formula & symmetry & case & functional & remark & isotropic part of the ²⁵Mg hyperfine tensor [MHz] & anisotropic ²⁵Mg hyperfine coupling constant b (A∥ = a + 2b) [MHz] \\
\hline
MgO (magnesium monoxide) & - & substitutional B impurity at the Mg site, charge 0, spin 1/2, about C3v symmetry, nucleus: Mg with 6 O at 2.05 to 2.38 Å, 3.89 Å from the atom with the most spin, mean of 3 alike & r2SCAN on HSE06 geometries & the isotropic part lacks core polarization & -3.13 & -0.18 \\
bixbyite In2O3 & Ia-3 & Mg on In's site, charge +1, spin 1, on the In site with 6 O at a mean 2.19 Å, about C1 symmetry, nucleus: Mg with 6 O at 2.06 to 2.20 Å, part of the defect, 2.2 Å from the atom with the most spin & PBEsol on HSE06 geometries & a lower, rearranged state exists; the isotropic part lacks core polarization & 2.38 & 0.05 \\
α-quartz silicon(IV) oxide & - & pair made of a substitutional Mg impurity at the Si site and a substitutional N impurity at the O site, charge -1, spin 1, about C1 symmetry, nucleus: Mg with 3 O at 1.84 to 1.86 Å and 1 N at 2.12 Å, part of the defect, 2.12 Å from the atom with the most spin & DD-PBE0 on HSE06 geometries & the isotropic part lacks core polarization & 1.34 & -0.41 \\